Simulation summary

mBEEF run on CuInTe2 (I-42d, No. 122) finished: formation energy from the elements = -0.36 eV per atom [experimental value: formation enthalpy = -107.1 kJ/mol, or -0.2775 eV/atom]
DFT (r2SCAN) run on Nb6FeSb2 (P-62m) finished: stiffness matrix element C33 = 245.3 GPa, stiffness matrix element C44 = 66.38 GPa, Poisson's ratio (Voigt–Reuss–Hill average) = 0.329, longitudinal wave velocity of the polycrystalline aggregate = 5.541 km/s, isotropic aggregate V_S = 2.797 km/s, Debye temperature from elastic constants = 355.2 K
SevenNet-0 (machine-learned potential) run on LaPtGe2 (Cmcm, No. 63) finished: lowest ω_opt(Γ) (< 0 if imaginary) = 30.78 cm⁻¹
r2SCAN+SOC run on rock-salt YSe (Fm-3m, No. 225) finished: density of states N(E) averaged over approximately E_F ± 0.2 eV = 0.485 states/eV per atom, average v_F = 8.728 10⁵ m/s
r2SCAN+D3(BJ) run on Ti2ZrSe4Te2 (P-3m1) finished: volumetric mass density = 5.585 g/cm^3, mean nearest-neighbour (NN) spacing = 2.640 angstrom, cell parameter a = 3.703 angstrom, c = 18.98 angstrom, ⟨d⟩ from the Ti site to its 6 NNs = 2.666 angstrom
MACE-MPA-0 (machine-learned potential) run on stannite Cu2CdSiTe4 (I-42m, No. 121), -3% (100) biaxial strain finished: energy relative to the unstrained structure = 8.606 meV atom⁻¹, direction-averaged in-plane stress σ_ip (positive for tension) = -1.605 GPa
DFT (r2SCAN) run on Mo2IrCo5 (Amm2, No. 38), strained +0.75% in shear between [010] and [100] finished: reflectance at 589 nm = 67.80 %, refractive index at 589 nm = 5.644, extinction coefficient at 589 nm = 5.096, refractive index at 193 nm = 0.958, extinction coefficient at 193 nm = 2.421
MACE-MPA-0 (machine-learned potential) run on In4GeS3 (I4/mmm, No. 139) (remark: without LO-TO splitting) finished: highest phonon wavenumber at q = 0 (without LO–TO splitting) = 197 cm⁻¹
N12 run on Sc5Co4Pd (P4/mmm), -3% biaxial strain in the (001) plane, other dimensions held finished: density of states N(E) averaged over approximately E_F ± 0.2 eV = 0.444 states/eV per atom, direction-averaged in-plane stress σ_ip (positive for tension) = -9.718 GPa
DFT (r2SCAN) run on Ru8Ga (I4/mmm) finished: average volume per atom = 13.7 Å³/atom
hybrid DFT (HSE06) run on Pb2MnO3 (P-3m1) (remark: doubtful: the result may owe much to the strain of another method's geometry) finished: maximum atom-resolved spin moment = 4.084 μ_B
DFT (r2SCAN) run on CoAl6Ge2 (P-6), -4.5% uniaxial strain along [11-20] finished: c = 3.758 angstrom, volumetric mass density = 4.170 g/cm^3, mean nearest-neighbour (NN) spacing = 2.443 angstrom, shortest center-to-vertex distance in the Co coordination polyhedron = 2.354 angstrom, first-shell Co bond distance (max.) = 2.498 angstrom, average lateral strain = 2.086 %
WC run on Pd3Ni5 (P4/mmm) finished: density of states N(E) averaged over approximately E_F ± 0.2 eV = 1.592 states/eV per atom, spin polarisation near the Fermi level = -74.27 %, maximum atom-resolved spin moment = 0.767 μ_B, spin-orbit-induced magnetic anisotropy energy (positive for an easy axis) = 0.006 meV atom⁻¹, MAE per unit volume (positive for easy-axis anisotropy) = 0.076 MJ/m³, element-resolved orbital moment for the most magnetic element = 0.067 μ_B
LAK run on ScIrCo2 (P4/mmm, No. 123) (remark: doubtful: a missing or small moment may come from starting with too little spin, or none) finished: density of states N(E) averaged over approximately E_F ± 0.2 eV = 1.235 states/eV per atom, average v_F = 2.930 10⁵ m/s
DFT (PBEsol) run on GdCu2Al3 (P6/mmm) finished: stiffness matrix element C13 = 63.56 GPa, stiffness matrix element C33 = 211.6 GPa, stiffness matrix element C44 = 82.46 GPa, maximum atom-resolved spin moment = 7.001 μ_B, Poisson's ratio (Voigt–Reuss–Hill average) = 0.217, longitudinal wave velocity of the polycrystalline aggregate = 5.710 km/s
DFT (PBEsol) run on Hf2TiO5 (Cmc21, No. 36) finished: average volume per atom = 13.2 Å³/atom